Task: estimate the PBEsol on HSE06 geometries result for an O vacancy (charge 0; 3.9 Å into the amorphous SiO2 from the interface at the Si face (0001) of 4H-SiC; nearest its centre are Si at 1.5 Å, Si at 1.6 Å and O at 2.5 Å) in a stack of nitrogen-containing SiO2 on the ±(0001) surfaces of 4H-SiC (remark: atoms' shifts narrowly missed their lab check; one small model of the interface).
Answer: defect-induced initial-state N 1s CLS of a single atom at 3.0 Å from the centre of the defect 0.00 eV, defect-induced initial-state O 1s CLS of a single atom at 3.2 Å from the centre of the defect 0.02 eV, defect-induced initial-state O 1s CLS of a single atom at 3.3 Å from the centre of the defect 0.09 eV, defect-induced initial-state Si 2p CLS of a single atom at 3.6 Å from the centre of the defect -0.01 eV, defect-induced initial-state Si 2p CLS of a single atom at 3.8 Å from the centre of the defect -0.05 eV and defect-induced initial-state O 1s CLS of a single atom at 3.9 Å from the centre of the defect 0.06 eV